Simulation summary

## hydroxyl-covered wurtzite-type ZnO(0001) bearing 5.6 bridge-bonded OH groups per square nanometer, surface Zn atom (bonded to 4 O, and to O of the adsorbate; 1.1 Å below the adsorbate-free surface's top heavy atom) beside the adsorbed product of the step OH* + H2O2 → OOH* + H2O, adsorbed at an areal density of 0.92/nm²
PBEsol ΔSCF on r2SCAN+rVV10 geometries results
remark: the slab has an unscreened polarization field; the slab's own field lowers the top's lines by roughly 0.2 eV against the substrate's; the product may have lower forms
zinc 2p3/2 core-electron binding energy shift (ΔCEBE) from the same level in the substrate: 0.19 eV